DFT results

Crystal; Symmetry; Case; Functional; Remark; Result
clean W(110); -; "reaction Hf(NMe2)4 → C8H23HfN4* + H* (by C-H scission; Hf(NMe2)4 = tetrakis(dimethylamido)hafnium) at a full inhibitor layer of methanethiol (bound by MeSH → CH3S* + ½ H2; 8.1 per nm²), 1.48 nm² cell, gas at 10 Pa"; transition-state theory on optB88-vdW//r²SCAN+rVV10; "not checked against measurements; with estimated vibrations"; "Arrhenius activation energy of the surface reaction starting from the adsorbed state at 250 °C 3.58 eV; log10 of the forward rate constant from the adsorbed state (s⁻¹) at 250 °C -26.0; base-10 logarithm of the reactive sticking coefficient, 250 °C -37.1"
TaN (tantalum nitride); No. 225; in shear on (111) along [11-2], other stresses relaxed; RPBE; "not checked against measurements; in r2SCAN the structure is unstable, or nearly so, even before it's strained; earlier instabilities weren't tested"; engineering shear strain γ_m corresponding to the stress maximum 9.6 %
amorphous InGaZnO4 (cooled at 3 K/ps); -; "O atom (bonded to 1 In, 1 Ga and 1 Zn; 2.41 Å from the defect) at an O vacancy holding two H (charge 0; as two H on metals; the missing O was bonded to 1 In, 1 Ga and 2 Zn; nearest metals Ga at 1.9 Å, Zn at 2.2 Å, In at 2.4 Å, Zn at 2.5 Å and Ga at 3.5 Å)"; HSE06 on r²SCAN geometries; "such values missed their lab check; a learned potential made the glass"; ¹⁷O NMR quadrupolar coupling parameter C_Q 5.78 MHz
surface reaction CH₂CH₂I* + O* ⟶ CH₂ICH* + OH* on the Ru(0001) slab; -; -; harmonic transition-state theory on RPBE//rev-vdW-DF2; "only an estimate, as no saddle converged; a reactant or product has no intact minimum"; 300 °C reverse rate constant per site at unit coverages, log10(k/s⁻¹) 9.8
Pca2₁ ZrO₂ with 6.25% Mg on cation sites, compensated by vacancies on 3.12% of O sites; -; stress-free, one quasi-random Zr30Mg2O62 cell, lowest unconstrained path found for polarization reversal in 32 formula units; r²SCAN+rVV10; not checked against measurements; ΔE_sw (switching barrier) 9.5 meV per formula unit
the aqueous cleavage of the Si-C bond of Si(OH)3-CH2SiH3 (a cluster model of SiC or SiCO) by HF2⁻; -; 1 further explicit water, etchant at 1 mol/L, associative path; PBE0-D3(BJ)/SMD//B3LYP-D4; "this method missed its lab check; with so few waters the separated reactants lie too high, so the etchant seems too reactive"; "complexation free energy at 25 °C (reactant complex minus separated reactants) 6.1 kJ mol⁻¹; ΔG_TS1 relative to the sum of the isolated reactants (Si–F bond making, T = 25 °C) 60.5 kJ mol⁻¹; free energy ΔG of the reaction intermediate referenced to infinitely separated reactants (adduct, 25 °C) 51.3 kJ mol⁻¹; ΔG_TS2 relative to the free reactants (Si-C breaking with H transfer, T = 25 °C) 137.8 kJ mol⁻¹; G(product complex) − G(separated reactants) at 25 °C -67.0 kJ mol⁻¹"
the gas-phase dissociative electron attachment e⁻ + FeI2(CO)4 → FeI(CO)4⁻ + I; -; -; PBE0-D3(BJ)//ωB97X-D3(BJ); "not checked against measurements; the double hybrid and the other functionals disagree"; 0 K thermochemical threshold energy -1.00 eV
dipolar dissociation (DD) channel e⁻ + IrO₂Cl → Cl⁻ + [IrO₂]⁺ + e⁻ (gas phase); -; -; B2GP-PLYP-D3(BJ)//ωB97X-D3(BJ); not checked against measurements; 0 K thermochemical threshold energy 10.24 eV
alpha-phase Al₂O₃ with a clean exposed (0001) plane; -; ordered monolayer of the thiol C11H22S (R-SH → RS* + H*, R = undec-10-enyl, H* on a surface anion); BEEF-vdW on rev-vdW-DF2 geometries; "not checked against measurements; a small difference, which magnifies errors"; "differential reaction energy per molecule from 2.56 to 3.41 molecules/nm² (negative = favorable) -1.9 eV; differential reaction energy per molecule from 3.41 to 5.11 molecules/nm² (negative = favorable) -1.7 eV"
ionizing collision of an electron with a free AgCl(N₂) molecule producing Ag(N₂) + Cl⁺ + 2e; -; -; ωB97M-V//ωB97X-D3(BJ); "not checked against measurements; a ligand is only loosely held, with no true bond"; 0 K thermochemical threshold energy 16.76 eV
the gas-phase protolysis Al(CH3)2Cl + N2H4 → Al(NH2NH)(CH3)2 + HCl; -; -; collision-limit rate theory on r²SCAN-D4//ωB97X-D3(BJ); "the same calculation in ωB97M-V missed its lab check on rates; no saddle was found, and the real rate may be far lower; the pair may be trapped as a complex; a second search found a slower path, over a saddle"; "upper bound on log10 k_HPL at 100 °C (k in cm³/molecule/s) -20.3; upper bound on log10 k_HPL at 200 °C (k in cm³/molecule/s) -18.1; upper bound on log10 k_HPL at 300 °C (k in cm³/molecule/s) -16.7; upper bound on log10 k_HPL at 400 °C (k in cm³/molecule/s) -15.7"
TiN(001)/m-HfO₂(010)/TiN(001) stack; -; "added O atom (bonded to 5 Ti at 2.12 to 2.22 Å; in the electrode's outer plane) at O on N's site (in the electrode's outer plane) in a stack"; PBEsol ΔSCF on r²SCAN geometries; "atoms' shifts narrowly missed their lab check; one small model of the interface; the stack has a lower, rebuilt form; the oxide's binding energies are probably too high"; BE(O 1s) from the Fermi level after calibration against a single measured line 530.92 eV
m-HfO₂; -; complex of a N dopant on an O site and a Si dopant on a Hf site, charge +2, spin 1/2, on the O site with 3 Hf at a mean 2.08 Å, about C1 symmetry, nucleus: O with 3 Hf at 2.04 to 2.13 Å, 2.66 Å from the atom with the most spin; HSE06 hybrid DFT; -; "isotropic ¹⁷O hyperfine constant A_iso -2.90 MHz; ¹⁷O anisotropic HFCC A_aniso (A∥ = A_iso + 2A_aniso) -1.99 MHz; quadrupolar coupling constant χ of oxygen-17 1.05 MHz; EFG asymmetry parameter η 0.83; integrated spin magnetization in the atom's Voronoi volume 0.010 electrons; atomic p spin population ρ_p (PAW sphere) 0.008 electrons"
H₃PO₄-assisted Si-O hydrolysis step in aqueous etching of SiO₂ (modeled by the Si(OSiH₃)(OH)₂-OSiH₃ cluster); -; 3 further explicit waters, etchant at 1 mol/L, an alternative to the lowest path found, associative path; ωB97M-V/C-PCM//B3LYP-D4; this method missed its lab check; Gibbs energy of activation at 25 °C taken as the largest increase from the reactants or any preceding minimum 98.5 kJ mol⁻¹
methyl-terminated amorphous SiO₂ with residual OH (2.8 Si-CH₃ and 1.4 OH per nm²), a model of SiOCH; -; reaction FC6H4NH2 → C6H5FN* + H* (by N-H scission, opening one of the surface's Si-O bonds), 1.45 nm² cell, gas at 10 Pa; transition-state theory on optB88-vdW//r²SCAN+rVV10; "r2SCAN+rVV10 missed its lab check on sticking probabilities; one patch of a glass that a learned potential made; the slab may have a lower form"; "Arrhenius activation energy of the surface reaction starting from the adsorbed state at 250 °C 1.50 eV; log10 of the forward rate constant from the adsorbed state (s⁻¹) at 250 °C -2.2; log10 of the reverse rate constant in s⁻¹ at 250 °C 3.7; log10 of the forward rate per site in s⁻¹ at 250 °C, ignoring the reverse reaction -5.6"
Si2H6 adsorbed on bare Pt(111); -; coverage 0.94 per nm², reacted: split into 2 × SiH (on Pt) and 4 × H (on Pt), 4 Si-H and 1 Si-Si bonds opened; r²SCAN+rVV10; -; work function shift upon adsorption -0.90 eV
NiSi2; -; open step along [11-2] on the (111) surface, fluorite structure, unreconstructed, terrace ending in a whole Si-Ni-Si layer, one layer high, from the vicinal (132) surface with terraces 7.6 Å wide, second lowest-energy edge termination in PBEsol at midway chemical potentials, whose least coordinated atom is Si with 5 neighbours, with 1 more Si atom per period than the crystal and its terraces would have; LDA on rescaled PBEsol geometries; such dipoles came out smaller than the few measured ones; step dipole moment per repeat unit (positive when it reduces the work function) -0.287 D
acac* + N₂H₄* → Hacac* + NH₂NH* on Ir(211); -; Hacac: acetylacetone (enol), acac: acetylacetonate; optB88-vdW//rev-vdW-DF2; not checked against measurements; reaction energy relative to isolated adsorbed species, without coadsorbate interactions 0.10 eV
Ca/Mo-codoped HfO₂ in the antipolar Pbca phase, 6.25 cation% Ca and 6.25 cation% Mo; -; stress-free, one quasi-random Hf28Ca2Mo2O64 cell; DFT (PBEsol); not checked against measurements; "pseudocubic short-axis length 4.999 angstrom; length of the middle pseudocubic axis 5.059 angstrom; max(a_pc, b_pc, c_pc) 5.216 angstrom"
In-Ga-Zn oxide (amorphous, 4:1:1 metal atomic ratio); -; "O atom (bonded to 3 In and 1 Zn; 3.16 Å from the defect) at an O vacancy holding one H (charge +1; as H on metal; the missing O was bonded to 3 In and 1 Ga; nearest metals In at 2.2 Å, In at 2.2 Å, In at 2.3 Å, Ga at 2.4 Å and In at 3.1 Å)"; LAK on r²SCAN geometries; "such values missed their lab check; a learned potential made the glass"; ¹⁷O NMR quadrupolar coupling parameter C_Q 2.57 MHz
clean Rh(111); -; "Co atom (in C10H10Co2O4; bonded to 4 C, and to 3 Rh of the surface) of reacted dicobalt hexacarbonyl tert-butylacetylene (split into C10H10Co2O4 (on Rh) and 2 × CO (on Rh)), coverage 1.01 per nm²"; RPBE ΔSCF on r²SCAN+rVV10 geometries; "its lab check passed, but had no case like this; its calibration, in a metal, may not carry over; other products may be lower; less sure for a transition metal in a compound"; Co 2p3/2 core-electron binding energy (CEBE) from E_F on a scale anchored to one measured line 778.82 eV
amorphous MoO3 with 4.1 OH per nm² (a model of molybdenum's native oxide); -; "reaction C4H9S* → C4H8 + SH* at a full inhibitor layer of butanethiol (bound by BuSH + OH* → C4H9S* + H2O; 4.1 per nm²), 1.46 nm² cell"; r²SCAN+rVV10; "may be too low, as electrons probably enter the slab's coarsely sampled conduction band; one patch of a glass that a learned potential made"; d_H-S (new bond, product state) 1.35 angstrom
dipolar dissociation (DD) channel e⁻ + SiBrI₃ → I⁻ + [SiBrI₂]⁺ + e⁻ (gas phase); -; -; r²SCAN-D4//ωB97X-D3(BJ); not checked against measurements; 0 K thermochemical threshold energy 7.13 eV
gas-phase dipolar dissociation e⁻ + Al(NH₂) → Al⁺ + NH₂⁻ + e⁻; -; -; B2GP-PLYP-D3(BJ)//ωB97X-D3(BJ); not checked against measurements; 0 K thermochemical threshold energy 9.56 eV